r²SCAN+D3(BJ) predicts that CsNaCdO2 (C2/m) has a formation enthalpy of -1.34 eV per atom. RPA@r²SCAN gives trigonal ScCaLiF₆ (P3) (remark: doubtful: it includes the strain energy of another functional's geometry) a formation enthalpy of -3.89 eV per atom. r²SCAN+rVV10 gives WS3 (P4/nmm) a formation enthalpy of -0.17 eV per atom. r²SCAN+SOC predicts that tetragonal InZrY (I4mm) has a formation enthalpy of -0.31 eV per atom.